Calculated properties

When the point defect Cr(Ti) in tetragonal SrTiO3 (charge +1, spin 1/2, about C1 symmetry, nucleus: Sr with 12 O at 2.65 to 2.95 Å, 3.31 Å from the atom with the most spin) is calculated with r²SCAN on HSE06 geometries (remark: some of the distortion may be the host's own; the isotropic part lacks core polarization), the isotropic HFC of ⁸⁷Sr is -0.69 MHz and the ⁸⁷Sr anisotropic hyperfine coupling b (A∥ = a + 2b) is -0.13 MHz.
When Ti(Hf)-Sr(Hf) in HfZrO4 (space group Pc) (polar orthorhombic phase, Hf and Zr in alternate (001) planes, charge -1, spin 1/2, about C1 symmetry, nucleus: Sr with 8 O at 2.33 to 3.02 Å, part of the defect, 2.33 Å from the atom with the most spin) is calculated with PBEsol on HSE06 geometries (remark: this charge is never the stable one; the isotropic part lacks core polarization), the isotropic HFC of ⁸⁷Sr is -14.3 MHz and the ⁸⁷Sr anisotropic hyperfine coupling b (A∥ = a + 2b) is -6.73 MHz.
When the point defect Sr(Ga) in beta-Ga2O3 (space group C2/m) (charge +2, spin 3/2, on the Ga site with 6 O at a mean 2.00 Å, about Cs symmetry, nucleus: Sr with 7 O at 2.33 to 2.76 Å, part of the defect, 2.38 Å from the atom with the most spin) is calculated with HSE06 (remark: a lower, rearranged state exists; a state with opposed spins is lower; the ground state is unsure; the isotropic part lacks core polarization), the isotropic HFC of ⁸⁷Sr is -3.24 MHz and the ⁸⁷Sr anisotropic hyperfine coupling b (A∥ = a + 2b) is -1.48 MHz.